When the third transition state in the aqueous cleavage of the Al-P bond of Al(OH)2(H2O)-PH2 (a cluster model of AlP) by HBr (3 further explicit waters, etchant at 1 mol/L, its parts already together, a path on which the metal first binds the new group; at this point: Al-P breaks) is calculated with ωB97M-V/SMD//B3LYP-D4, the Wiberg bond index of the Al–P bond to the leaving group is 0.25, the central Al atomic charge (IAO) is 1.27 e and the IAO atomic charge on the departing P atom is 0.14 e.